1. Rb2AsP2 [Fmmm], neutral As monovacancy, 30-atom cell: r2SCAN meta-GGA net spin moment of the cell 1 μB, largest spin moment on one atom 0.135 μB
2. Bi3InSe6 [Cm], Si substituting for Bi (site 2 of 3), 1 in 9: r2SCAN+D3(BJ) net spin moment of the cell 1 μB, largest spin moment on one atom 0.285 μB